| formula | space group | system | method | remark | result |
|---|---|---|---|---|---|
| Al3GaSe2S2 | Cm | - | PET-MAD-S 1.6+D3(BJ) (machine-learned potential) | - | shear modulus (VRH average) 15.18 GPa; VRH-averaged elastic modulus E 37.69 GPa; frequency of the highest optical mode at Γ in the computed cell 480.1 cm⁻¹; ν (Hill average) 0.242 |
| YPdZn | P-62m | - | AM05 | doubtful: it includes the strain energy of another functional's geometry | ΔHf -0.7 eV/atom |
| TiS | P-6m2 | - | r2SCAN+SOC | - | N(E) within ~0.4 eV of EF 0.274 states/eV per atom |
| strontium nickelate | R3̄m | - | DFT-PBEsol | - | N(E) within ~0.4 eV of EF 1.023 states/eV per atom; spin polarization around the Fermi energy -47.67 %; maximum atom-resolved spin moment 0.513 μB |
| lithium yttrium lutetium sulfide Li₂YLuS₄ | I4̄m2 | - | DFT-HSE06 | - | calculated energy gap 3.0 eV |
| SiSn | I213 | (001) surface, 7.1 Å film, hydrogen-capped | DFT-HSE06 | - | E_vac − E_VBM 4.4 eV |
| copper(III) fluoride | Im3̄ | platinum dopant on a copper site, 1/8 substitution | BEEF-vdW | doubtful | substitutional energy -1.0 eV |
| MnFeAu4Ag12 | P-1 | - | HISS | - | calculated energy gap 0.0 eV |